Crystal & Space group & Case & Theory & Remark & Result & experiment \\
\hline
VTc & Pm-3m & - & r²SCAN & - & middle principal plasma frequency normalised by the highest 1; solar absorptance of a flat surface 36 %; daylight transmittance at a film thickness of 10 nm 12 %; quasi-static Q$_{LSPR}$ (−ε$_1$/ε$_2$) at 633 nm 0.00; reflectivity at 633 nm 56 %; difference in reflectivity between polarization directions at a wavelength of 633 nm 0 points & - \\
monoclinic silver orthovanadate & - & - & r²SCAN+U & - & net spin moment 0.00 μB per atom & - \\
HfS$_3$ (hafnium trisulphide) & P2$_1$/m & - & HSE06+D3 & - & calculated energy gap 1.88 eV & optical gap = 2.8 eV (ZrSe3 type, optical absorption) \\
GaRhO$_3$ (gallium rhodium oxide) & P6$_3$/mmc & - & r²SCAN & - & mean atomic volume 10.4 A^3/atom & - \\
Al$_2$Ga$_3$NdLa$_2$O$_{12}$ & I4$_1$/acd & (110) surface plane & r²SCAN & perhaps lowered by a distortion & surface energy 1.76 J/m2 & - \\
intermetallic Ag$_3$CdIn$_4$ & P1 & - & r²SCAN+rVV10, from the Fermi surface & - & ⟨ħω_p⟩ 5.75 eV & - \\
intermetallic CaPb$_5$ & Cmmm & (041) surface plane & r²SCAN & - & surface energy 0.43 J/m2 & - \\
Ta$_2$O$_3$Br$_3$ & Amm2 & gap: G0W0, wavelength: 421, thickness: 500 & r²SCAN with independent particles and G0W0's gap & - & abs. coeff. (421 nm) 0.92 per μm; theoretical maximum solar cell efficiency for a film 500 nm thick 2.8 %; high-frequency dielectric constant ε$_∞$ in the independent-particle approximation 3.54 & - \\
V$_3$SbO$_{10}$ & P4/n & - & derived from perturbation theory for the dielectric response (r²SCAN) & - & largest principal refractive index 2.60; largest principal value of Z*(V) 10.15 e & - \\
TlYO$_2$ (thallium yttrium oxide) & R-3m & temperature: 300, carriers: electrons, doping: 19 & r²SCAN & - & ε$_∞$ (AMSET input) 6.1 & - \\
Cs$_3$SbF$_6$ & R3 & - & r²SCAN & - & electronic dielectric permittivity ε$_{el}$ (r2SCAN meta-GGA) 2.41 & - \\
AcN (actinium mononitride) & Fm-3m & - & HSE06 & - & mean atomic volume 20.9 A^3/atom & - \\
rhombohedral CuLaO$_3$ & - & - & r²SCAN & - & theoretical density 7.24 g/cm³; cohesion energy 5.54 eV per atom & - \\
intermetallic Ta$_2$NiBe$_3$ & R-3m & (12-32) surface plane & r²SCAN & - & surface energy 2.92 J/m2 & - \\
In$_5$SbTe$_4$ & I4/mmm & - & r²SCAN+rVV10 & - & net spin moment 0.00 μB per atom & - \\
Mg$_2$AlTi$_9$N$_{12}$ (magnesium aluminum titanium nitride) & R3m & - & r²SCAN & - & width of the transparency window above the lowest plasmon 0.00 eV; energy width of the hyperbolic regime 0.23 eV; chroma C* 29; CIE L* 52; a* (redness/greenness) 29; color coordinate b* 3 & - \\